r2SCAN gives BiVS2 (P-1, #2) an average atomic basin volume of bismuth from Bader analysis of 30.3 Å^3, an average atomic basin volume of vanadium from Bader analysis of 9.5 Å^3 and an average atomic basin volume of sulfur from Bader analysis of 23.7 Å^3.

r2SCAN predicts that Mg2Co3Sb (R-3m, #166) has an average atomic basin volume of magnesium from Bader analysis of 6.0 Å^3, an average atomic basin volume of cobalt from Bader analysis of 18.0 Å^3 and an average atomic basin volume of antimony from Bader analysis of 26.1 Å^3.